Calculations on CdIn2GeN4 in I-42m with r2SCAN+rVV10 yield a net moment of 0.00 μB per atom. Calculations on C₃H₅NS₂ in P1̄ with r2SCAN+rVV10 yield a net moment of 0.00 μB per atom. With DFT (r2SCAN), we obtain for Rh₆Ga₅ in Immm a net moment of 0.00 μB per atom. Calculations on PbSb2O6-type CaSb₂O₆ in P3̄1m with DFT (r2SCAN) yield a net moment of 0.00 μB per atom.